First-principles data

r2SCAN+rVV10 run on Fe(110) on MoN(10−11) (δ-MoN structure) finished: interface separation energy = 3.96 J/m², W_adh (upper limit 2 × metal surface energy) = 3.96 J/m², contact angle θ = 66.8 °, interface spacing = 1.75 Å
r2SCAN+rVV10 run on magnesium orthosilicate (100) (Pnma) covered by NaRhO2 (10-14) (R-3m) finished: work of separation per unit area = 1.48 J/m², smallest cross-interface atomic separation = 1.94 Å, dipole potential step across the interface = 0.788 eV